Simulation summary

* hydroxylated β-Ga2O3(010) at a terminal OH coverage of 5.8 nm⁻² and a bridging OH coverage of 5.8 nm⁻², F atom (bonded to Mo, and to Ga of the surface; one of 3 alike) of intact adsorbed MoF6, coverage 0.73 per nm²: HSE06 ΔSCF on r²SCAN+rVV10 geometries (remark: not checked against measurements; at best metastable, as a reacted form is lower; a bond of the surface opens) F 1s binding energy shift relative to F bonded to Mo in gas-phase MoF6 -2.58 eV
* pristine NiAl (110) facet, F atom (bonded to Al and Ni of the surface; one of 2 alike) of reacted SF4 (split into S (on Al and Ni), 2 × F (on Al and Ni) and 2 × F (on Al)), coverage 1.08 per nm²: RPBE ΔSCF on r²SCAN+rVV10 geometries (remark: not checked against measurements; other products may be lower) ΔE_B(F 1s) + Φ(adsorbate-free surface), relative to the average over 4 F bonded to S in gaseous SF4 -4.96 eV
* fluorinated hexagonal (wurtzite) ZnO(10-10) with a surface F density of 11.9 nm⁻², F atom (bonded to 3 Zn of the surface) of reacted HF (split into F (on Zn) and H (on O)), coverage 0.75 per nm²: r²SCAN ΔSCF on r²SCAN+rVV10 geometries (remark: not checked against measurements; the surface is metastable, as it has a lower form; other products may be lower) F 1s binding energy shift relative to F bonded to H in gas-phase HF -2.78 eV, initial-state contribution to the fluorine 1s chemical shift from fluorine bonded to hydrogen in HF vapour 1.08 eV, core-hole screening part of the F 1s CLS relative to F bonded to H in an isolated HF molecule -3.86 eV